Calculated properties

| formula | symmetry | method | remark | ΔH_mix relative to Ga2C3N6 (R-3c) and In2C3N6 (R-3c) [meV atom⁻¹] |
|---|---|---|---|---|
| InGaC3N6 | R3c | r²SCAN | doubtful: it includes the strain energy of another functional's geometry | 7.292 |
| InGa3C6N12 | R3, No. 146 | PBE+D4 | doubtful: it includes the strain energy of another functional's geometry | 9.201 |